DFT results

r2SCAN+D3(BJ) predicts that tetragonal Al₄Ba in I4/mmm, #139 has a density of states N(E) averaged over approximately E_F ± 0.2 eV of 0.243 states/eV per atom.

PET-MAD-S 1.6 (machine-learned potential) predicts that Pb2AlNbO6 in Pmm2 (-0.75% biaxial strain in the (001) plane) has an energy relative to the unstrained structure of 1.154 meV/atom and an average in-plane stress (σ_xx + σ_yy)/2 (tensile > 0) of -1.974 GPa.

PBE gives tetragonal Ni₉PtFeCo in P4mm, #99 a magnetization M of 0.86 μ_B/atom.

MS2 gives tetragonal ordered CdTe₀.₅S₀.₅ in P4/mmm, #123 (remark: doubtful: it includes the strain energy of another functional's geometry) a formation enthalpy of -0.33 eV per atom.

SCAN predicts that trigonal Ga₂NAs in P3m1, #156 has a density of states N(E) averaged over approximately E_F ± 0.2 eV of 0.115 states/eV per atom.

PBEsol predicts that orthorhombic Sn₂GeC in Pmm2, #25 has a volume of 21.0 Å3/atom.

LAK predicts that cubic MoMgPb₂O₆ in Fm3̄m, #225 (remark: doubtful: it includes the strain energy of another functional's geometry) has a formation enthalpy of -2.09 eV per atom.

PBEsol gives triclinic ZrHf₂Si₃N₈ in P1, #1 (+2% biaxial strain in (010), no Poisson relaxation) an average nearest-neighbor distance of 1.814 Å, a minimum first-shell coordination distance d_min of Zr of 1.974 Å and a maximum distance from Zr to its first-shell neighbors of 2.235 Å.

MACE-MPA-0 (machine-learned potential) predicts that rhombohedral HgCdSTe in R3m, #160 (at 0.5 gigapascals) has a lowest optical-branch frequency at the BZ center (negative for an imaginary mode) of 22.42 cm^-1.

Experiment gives Sn (white tin (tetragonal), I41/amd) a density of 7.31 g/cm³. PBE predicts that hcp tin in P6₃/mmc, #194 has a density of 7.132 g/cc, an average nearest-neighbor distance of 3.369 Å, a cell length a of 3.419 Å, a c of 5.461 Å and a shortest Sn nearest-neighbor distance of 3.369 Å.

MACE-MPA-0 (machine-learned potential) gives tetragonal Hg₂CuMn in P4/mmm, #123 (remark: without LO-TO splitting) a highest Γ-point phonon frequency of 158 cm^-1.

PET-OMAD-S (machine-learned potential) gives tetragonal AlCoRuTa in P4mm, #99 a lowest optical-branch frequency at the BZ center (negative for an imaginary mode) of 147.3 cm^-1.

PBE predicts that Mn3SnN in Pm-3m has a volume of 11.6 Å3/atom.

r2SCAN gives Ge2SiC in P3m1 (at 8 GPa) a cell length a of 3.594 Å, a c of 11.79 Å, a density of 4.668 g/cc, an average nearest-neighbor distance of 2.088 Å, a minimum first-shell coordination distance d_min of Ge of 1.928 Å and a maximum distance from Ge to its first-shell neighbors of 2.357 Å.

PBEsol predicts that an atomically thin sheet of GaSe (gallium selenide) has an ionization potential of 5.88 eV.

MACE-MPA-0 (machine-learned potential) predicts that monoclinic NbTaLuLaO₈ in P2, #3 ((010) plane strained biaxially by +2%) has an energy relative to the unstrained structure of 8.763 meV/atom and an average in-plane stress (σ_xx + σ_yy)/2 (tensile > 0) of 5.204 GPa.